Simulation summary

crystal, case, method, remark, ΔE relative to the polar Pca2_1 phase [meV per formula unit]
C-doped antipolar Pbca HfO₂ (1.56% of anion sites) with charge-compensating vacancies on 1.56% of the O sites, "Hf₃₂CO₆₂ supercell, zero stress", r2SCAN+rVV10, not checked against measurements, -15.2
antipolar orthorhombic (Pbca) ZrO₂ co-doped with 3.12 cat.% Si and 3.12 cat.% Ti, "cell and ions relaxed to zero stress, single Zr₃₀SiTiO₆₄ SQS cell", r²SCAN, not checked against measurements; the polar phase is strongly distorted, 14.5
Ba/Ta co-doped orthorhombic Pbcn Hf₀.₅Zr₀.₅O₂ with 6.25% Ba and 12.5% Ta on the cation sites, "cell and ions relaxed to zero stress, single Hf₁₃Zr₁₃Ta₄Ba₂O₆₄ SQS cell", r2SCAN+rVV10, not checked against measurements, 10.8
"Ca+W co-substituted ZrO₂ with the tetragonal P42/nmc structure (cation-site fractions: 3.12% Ca, 3.12% W)", "cell and ions relaxed to zero stress, single Zr₃₀CaWO₆₄ SQS cell", r2SCAN+rVV10, this method missed its lab check, 12.0
antipolar orthorhombic (Pbca) HfO₂ co-doped with 12.5 cat.% Sc and 6.25 cat.% W, "cell and ions relaxed to zero stress, single Hf₂₆Sc₄W₂O₆₄ SQS cell", r2SCAN+rVV10, not checked against measurements, -12.7
monoclinic (P21/c) Hf0.5Zr0.5O2 with Cr on 18.8% of the cation sites and compensating vacancies on 4.69% of the O sites, "stress-free, one quasi-random Hf13Zr13Cr6O61 cell", HSE06 on r2SCAN+rVV10 geometries, not checked against measurements, -48.3
"Mg-doped Pbcn HfO₂ with 3.12% of the cation sites substituted, charge-compensating vacancies on 1.56% of the O sites and additional uncompensated vacancies on 1.56% of the O sites", "cell and ions relaxed to zero stress, single Hf₃₁MgO₆₂ SQS cell", r2SCAN+rVV10, not checked against measurements, 87.7
"tetragonal (P42/nmc) Hf₀.₅Zr₀.₅O₂:N,F with anion-site concentrations of 1.56% N and 1.56% F", "cell and ions relaxed to zero stress, single Hf₁₆Zr₁₆O₆₂NF SQS cell", r2SCAN+rVV10, this method missed its lab check, 55.4
"Sc+V co-substituted ZrO₂ with the tetragonal P42/nmc structure (cation-site fractions: 9.38% Sc, 9.38% V)", "cell and ions relaxed to zero stress, single Zr₂₆Sc₃V₃O₆₄ SQS cell", PBEsol, the same calculation in r2SCAN+rVV10 missed its lab check, -25.5
"Ca-Ta co-doped m-HfO₂ (P21/c), 3.12 cat% Ca and 6.25 cat% Ta", "cell and ions relaxed to zero stress, single Hf₂₉Ta₂CaO₆₄ SQS cell", HSE06 on r2SCAN+rVV10 geometries, not checked against measurements, -65.9
anion-site Se-doped P21/c monoclinic ZrO₂ at 6.25% of anion sites, "Zr₃₂O₆₀Se₄ supercell, zero stress", r2SCAN+rVV10, not checked against measurements, -49.3
antipolar orthorhombic (Pbca) Hf0.5Zr0.5O2 with Sr on 3.12% of the cation sites and Ta on 6.25% of the cation sites, "stress-free, one quasi-random Zr15Hf14Ta2SrO64 cell", LDA, not checked against measurements, -16.9